Simulation summary

r2SCAN+rVV10 on r2SCAN geometries gives an extra Co atom in amorphous SiOₓ with x = 1.75 (charge +3, Fermi level at mid-gap, mean over cells' lowest sites) (remark: not checked against measurements; the glass is a bond-switching model; charge or spin leaves the guest in some cells) a formation energy in the Co-rich limit (bulk Co reference) of 8.52 eV and a solution energy referenced to the isolated Co atom of 3.63 eV. r2SCAN meta-GGA gives an O atom (bonded to 1 Ga and 3 Zn; 2.39 Å from the defect) at an O vacancy holding two H (charge 0; as two H on metals; the missing O was bonded to 2 Ga and 1 Zn; nearest metals Ga at 1.7 Å, Ga at 1.9 Å, Zn at 2.0 Å, Zn at 3.0 Å and Ga at 3.1 Å) in amorphous Ga-Zn oxide (Ga:Zn = 2:1) (remark: not checked against measurements; a learned potential made the glass; with the core hole its sign may differ) an initial-state ΔBE(O 1s) vs. the O mean in the defect-free film of 0.41 eV and an initial-state O 1s core-level shift (CLS) from the same atom's binding energy in the pristine structure of 0.35 eV. ωB97X-D3(BJ) gives the gas-phase protolysis Ta((CH3)3CN)(N(CH3)2)3 + N2H4 → Ta((CH3)3CN)(N(CH3)2)2(NH2NH) + HN(CH3)2 an entropy of reaction at 298 K and 1 bar of 8.6 J/(mol K) and a zero-point energy correction to the reaction enthalpy of 1.4 kJ/mol. rev-vdW-DF2//r2SCAN+rVV10 gives the etch reaction CuCl(s) + Hhfac(g) → Cu(hfac)(g) + HCl(g) of CuCl bulk phase in F-43m (remark: only r2SCAN+rVV10 has a lab check's verdict) an overall ΔE per removed atom of 2.18 eV. HISS gives a Si dangling bond (backed by two Si and one Ge) with added H near the interface of nitrided SiO2 on Si0.75Ge0.25(110) strained to Si (0.7 Å into the Si0.75Ge0.25 from interface 1) (remark: one site in one model; shallow levels aren't counted; a lower structure may be missing) an equilibrium defect charge state across the full band gap of Si0.75Ge0.25 of 0.00 e. r2SCAN meta-GGA gives Mg on Si's site next to interstitial H in 4H-SiC in P63mc (in its lowest form at each charge) (remark: one charge would lose its carrier to a band; not checked against measurements) a charge-state transition level (0/+1) referenced to the VBM of -0.01 eV, a linear pressure coefficient of ε(+1/0) − E_VBM of 5 meV/GPa and a pressure coefficient of the depth of the (+1/0) charge transition level below the conduction band edge of -3 meV/GPa. r2SCAN on HSE06 geometries gives a defect pair of substitutional B on the Al site and substitutional Mg on the Al site in aluminum nitride (charge 0, spin 1/2, about Cs symmetry, nucleus: Al with 4 N at 1.89 to 1.90 Å, 4.6 Å from the atom with the most spin, mean of 2 alike) a quadrupole coupling constant CQ(²⁷Al) of 1.02 MHz and a net spin within the atom's Voronoi cell of 0.004 electrons. harmonic transition-state theory on optB88-vdW//rev-vdW-DF2 gives the step Ta(CH3)3Cl2* + Si* → Ta(CH3)3Cl* + SiCl* on Si-terminated TaSi2(10-12) at a pre-existing Si coverage of 11.8 per nm² (1.53 nm² cell) (remark: the same calculation in rev-vdW-DF2 missed its lab check on clean surfaces' barriers; the surface itself rearranges; the saddle has no imaginary mode on a rigid slab; the barrier may be too low, as DFT didn't follow the whole path; DFT didn't follow the whole path; may be too fast, as any rise to the separated fragments isn't counted) a log10 of the forward rate constant in s⁻¹ at 200 °C, per site at unit coverages of -2.1, a log10 of the forward rate constant in s⁻¹ at 300 °C, per site at unit coverages of 0.4 and a log10 of the forward rate constant in s⁻¹ at 400 °C, per site at unit coverages of 2.1. r2SCAN+rVV10 predicts that the reaction Si-Si + HCl → Si-Cl + H-Si of one molecule with one Si-Si bond in H12Si108 model of a-Si:H with 10% H (at one 2.29 Å bond picked for a low transition state, with the attacked Si bonded to 4 Si, and the leaving Si to 4 Si at angles of 62°, 111° and 138° to the bond) (remark: this method missed its lab check on reaction energies; a learned potential made the glass; other bonds change too; some cells of the glass have a lower form; the attacked bond doesn't fully break) has a ΔG_rxn (25 °C, each gas at 1 bar) of -0.43 eV, a ΔG_rxn (400 °C, each gas at 1 bar) of 0.13 eV and a ΔG_rxn (900 °C, each gas at 1 bar) of 0.84 eV. rev-vdW-DF2 with spin-orbit coupling gives the WSSe/WSSe bilayer (AbA BcB, bottom layer S-W-Se, top layer Se-W-S, both read upward) (under a vertical pressure of 4 GPa, sites lettered from the bottom, anions in capitals) (remark: not checked against measurements) a VBM at Γ relative to the vacuum level above of -5.716 eV, a fraction of the VBM probability density in layer 1 from the bottom of 44 %, a fraction of the VBM probability density in layer 2 from the bottom of 56 %, a conduction band minimum at 0.55 of the way along Γ–K relative to the top vacuum level of -4.586 eV, a fraction of the CBM probability density in layer 1 from the bottom of 64 % and a fraction of the CBM probability density in layer 2 from the bottom of 36 %. ωB97M-V/C-PCM//B3LYP-D4 predicts that Si–Ge bond oxidation in SiH2(GeH3)-GeH3 (SiGe cluster model) by aqueous H2O2 (1 further explicit water, etchant at 1 mol/L, an alternative to the lowest path found, multistep oxidation) (remark: this method missed its lab check; ωB97M-V's barriers for Ge and SiGe are far above those from measured etch rates) has a Gibbs energy of activation at 25 °C taken as the largest increase from the reactants or any preceding minimum of 154.1 kJ/mol. r2SCAN on PBEsol geometries gives randomly located nitrogen interstitial defects (N_i) in IrAl in No. 221 (11.8 per 100 lattice sites, begun on the site that a learned potential chose) (remark: the interstitials may not be on their most stable site; many interstitials left their starting site) a change in energy per interstitial if begun instead on the site that a DFT search chose of 0.05 eV. TASK predicts that oxygen-vacancy–hydrogen complex near the interface of an amorphous Al2O3 film on amorphous SiO2 (1.2 Å into the amorphous Al2O3 from interface 2) (remark: one site in one model; a metastable level in HSE06; the passivant doesn't stay bonded at the defect; includes a wider rearrangement of the stack; an unsure charge correction; the same calculation in HSE06 missed its lab check) has a defect level (+3/+2) above EV of a-Al2O3 of 2.54 eV. transition-state theory on rev-vdW-DF2//r2SCAN+rVV10 predicts that the reaction PH3(g) → PH2* + H* (dissociative adsorption; PH2 goes to the Al atom and H to the As atom) at two bonded surface atoms (bare Al and bare As) on clean GaAs(110) surface (1.35 nm² cell) (remark: r2SCAN+rVV10 missed its lab check on barriers) has a log10(rate/s⁻¹) per free site from the gas at 1 Torr, 400 °C of -1.2, a log10(rate/s⁻¹) per free site from the gas at 1 Torr, 550 °C of -0.5, a log10(rate/s⁻¹) per free site from the gas at 1 Torr, 700 °C of 0.1, a log₁₀ of the first-order rate constant for reaction from the adsorbed state, in s⁻¹, at 400 °C of 3.4, a log₁₀ of the first-order rate constant for reaction from the adsorbed state, in s⁻¹, at 550 °C of 5.0 and a log₁₀ of the first-order rate constant for reaction from the adsorbed state, in s⁻¹, at 700 °C of 6.2. HSE06 hybrid DFT predicts that B on Si's site next to interstitial H in HfSiO4 in I41/amd (charge -1, spin 1/2, about C1 symmetry, nucleus: O with 1 B at 1.44 Å and 2 Hf at 2.12 to 2.26 Å, 1.44 Å from the atom with the most spin) (remark: this charge is never the stable one) has a PAW-sphere p spin population of the atom of 0.022 electrons. r2SCAN+rVV10 predicts that a single phosphorus atom supported on bare m-HfO2(-111) has a nearest O neighbor distance in the transition-state geometry of the most favorable hop of 2.22 Å, a transition-state height above the clean surface's topmost atom, for the lowest-barrier hop of 0.68 Å, a net atomic charge from Bader analysis at the saddle of the easiest hop of -0.04 e and a magnitude of the adatom's Hirshfeld magnetic moment (spin only) at the easiest hop's transition state of 0.67 μB.